## the fcc Rh(111) / 12.4 H atoms per nm² / fcc Rh(111) junction, listed from the bottom up, close-packed rows parallel, the two leads aligned
PBEsol + Landauer transport results
remark: the same calculation in r2SCAN missed its lab check on sharp joins of pure metals; an idealized interface
area-normalized resistance: 0.0912 fΩ m²
electron reflection coefficient R (mean): 16.5 %
conductance per area from the Landauer formula: 1.809 ×10¹⁵ S/m²

## Σ59 (553)[1-10] symmetric tilt grain boundary in CsCl-type RuAl
LAK + Landauer transport results
remark: the same calculation in r2SCAN missed its lab check on pure metals' clean boundaries
area-normalized resistance: 1.15 fΩ m²
electron reflection coefficient R (mean): 61.4 %
conductance per area from the Landauer formula: 0.5338 ×10¹⁵ S/m²

## Σ73 (11 5 0)[001] symmetric tilt grain boundary in bcc Mo
PBEsol + Landauer transport results
remark: the same calculation in r2SCAN missed its lab check
area-normalized resistance: 0.861 fΩ m²
electron reflection coefficient R (mean): 51.9 %
conductance per area from the Landauer formula: 0.6031 ×10¹⁵ S/m²

## bcc W(110)/B (12.3 atoms/nm²)/bcc W(110) interface, listed from the bottom up, close-packed rows parallel
PBEsol + spin-orbit coupling + Landauer transport results
remark: the same calculation in r2SCAN missed its lab check on sharp joins of pure metals; an idealized interface
area-normalized resistance: 1.35 fΩ m²
electron reflection coefficient R (mean): 50.2 %
conductance per area from the Landauer formula: 0.3720 ×10¹⁵ S/m²

## Σ7 (321)[-111] symmetric tilt grain boundary in rock-salt TiN
PBEsol + Landauer transport results
remark: the same calculation in r2SCAN missed its lab check on pure metals' clean boundaries
area-normalized resistance: 1.04 fΩ m²
electron reflection coefficient R (mean): 57.0 %
conductance per area from the Landauer formula: 0.5492 ×10¹⁵ S/m²

## fcc Rh(111)/hcp Ti(0001)/fcc Rh(111) junction with 2 atomic layers of Ti, listed from the bottom up, matched at 16:13:16 surface cells, strained by up to 1%, each crystal's close-packed rows turned from the last one's by 14° then 14°, the two leads twinned
LAK + Landauer transport results
remark: the same calculation in r2SCAN missed its lab check on sharp joins of pure metals; an idealized interface; a lower structure may exist
area-normalized resistance: 1.44 fΩ m²
electron reflection coefficient R (mean): 76.3 %
conductance per area from the Landauer formula: 0.5298 ×10¹⁵ S/m²

## asymmetric 8.2° tilt grain boundary about [0001], (1 -2 1 0)/(3 -8 5 0) in hcp Ru
LAK + Landauer transport results
remark: the same calculation in r2SCAN missed its lab check; a lower structure may exist
area-normalized resistance: 0.283 fΩ m²
average electron reflection coefficient, incident from the (1 -2 1 0) grain: 29.0 %
average electron reflection coefficient, incident from the (3 -8 5 0) grain: 29.7 %
conductance per area from the Landauer formula: 1.038 ×10¹⁵ S/m²

## contact between Al-terminated and Al₂-terminated (110) faces of theta-phase CuAl₂ with 11.5 carbon atoms per square nanometer in between, listed from the bottom up, close-packed rows parallel
LAK + Landauer transport results
remark: the same calculation in r2SCAN missed its lab check on sharp joins of pure metals; an idealized interface; may not be converged; a lower structure may exist
area-normalized resistance: 3.14 fΩ m²
electron reflection coefficient R (mean): 73.4 %
conductance per area from the Landauer formula: 0.2340 ×10¹⁵ S/m²

## Σ5 (210)[001] symmetric tilt grain boundary in fluorite NiSi2
PBEsol + Landauer transport results
remark: the same calculation in r2SCAN missed its lab check on pure metals' clean boundaries; a lower structure may exist
area-normalized resistance: 3.41 fΩ m²
electron reflection coefficient R (mean): 66.0 %
conductance per area from the Landauer formula: 0.1936 ×10¹⁵ S/m²

## fcc iridium (111) junction containing 12.1 nitrogen atoms per square nanometre at the interface, listed from the bottom up, close-packed rows parallel, the two leads aligned
PBEsol + Landauer transport results
remark: the same calculation in r2SCAN missed its lab check on sharp joins of pure metals; an idealized interface
area-normalized resistance: 0.956 fΩ m²
electron reflection coefficient R (mean): 64.4 %
conductance per area from the Landauer formula: 0.6742 ×10¹⁵ S/m²

## the Ta-terminated rock-salt TaN(111) / fcc Cu(111) junction, listed from the bottom up, matched at 9:13 surface cells, strained by up to 1.2%, each crystal's close-packed rows turned from the last one's by 14°
r²SCAN + Landauer transport results
remark: this method missed its lab check on sharp joins of pure metals; an idealized interface
area-normalized resistance: 1.42 fΩ m²
avg. electron reflectance as seen from the bottom TaN side: 72.7 %
average electron reflection coefficient, incident from the top Cu: 58.5 %
conductance per area from the Landauer formula: 0.4609 ×10¹⁵ S/m²

## symmetric Σ11(113) grain boundary with a [1-10] tilt axis in fcc Cu
r²SCAN + Landauer transport results
remark: this method missed its lab check
area-normalized resistance: 0.0650 fΩ m²
electron reflection coefficient R (mean): 6.86 %
conductance per area from the Landauer formula: 1.056 ×10¹⁵ S/m²

## Σ21 (541)[-111] symmetric tilt grain boundary in CsCl-type NiAl
r²SCAN + Landauer transport results
remark: this method missed its lab check on pure metals' clean boundaries
area-normalized resistance: 0.639 fΩ m²
electron reflection coefficient R (mean): 39.9 %
conductance per area from the Landauer formula: 0.6243 ×10¹⁵ S/m²

## bcc Mo(110) / about 7 Å of melt-quenched MoO2 / bcc W(110) junction, the lowest in energy of 3 small samples, listed from the bottom up, strained by up to 0.3%, close-packed rows parallel
PBEsol + Landauer transport results
remark: the same calculation in r2SCAN missed its lab check on sharp joins of pure metals; a learned potential made the glass; the film has reacted with the leads
area-normalized resistance: 6.87 fΩ m²
electron reflection coefficient R (mean), bottom Mo side incidence: 89.2 %
average electron reflection coefficient, incident from the top W: 86.0 %
conductance per area from the Landauer formula: 0.1275 ×10¹⁵ S/m²

## interlayer of carbon (3.5 atoms/nm²) sandwiched between two (111) surfaces of L1_2-ordered Al₃Sc, listed from the bottom up, close-packed rows parallel, the two leads aligned
PBEsol + Landauer transport results
remark: the same calculation in r2SCAN missed its lab check on sharp joins of pure metals; an idealized interface; a lower structure may exist
area-normalized resistance: 1.10 fΩ m²
electron reflection coefficient R (mean): 37.3 %
conductance per area from the Landauer formula: 0.3395 ×10¹⁵ S/m²

## bcc W(110)/bcc Mo(110) (2 ML)/bcc W(110) trilayer, listed from the bottom up, strained by up to 0.4%, close-packed rows parallel
PBEsol + Landauer transport results
remark: the same calculation in r2SCAN missed its lab check on sharp joins of pure metals; an idealized interface
area-normalized resistance: 0.165 fΩ m²
electron reflection coefficient R (mean): 12.8 %
conductance per area from the Landauer formula: 0.7752 ×10¹⁵ S/m²